First-principles data

Calculations on a surface Ti atom (bonded to 5 O, and to C of the adsorbate; 0.4 Å below the adsorbate-free surface's top heavy atom; one of 2 alike) beside the adsorbed product of the step AlMe2* → AlMe* + Me* (earlier: AlMe3 monomer dissociates at its bond to Me) on bare anatase TiO2(101) (coverage 0.86 per nm²) with HSE06 ΔSCF on r²SCAN+rVV10 geometries (remark: its lab check passed, but had no case like this; its calibration, in a metal, may not carry over; the product may have lower forms; less sure for a transition metal in a compound) yield a core-level Ti 2p3/2 binding energy (from the vacuum level of the adsorbate-free surface, calibrated to one measured line) of 462.81 eV.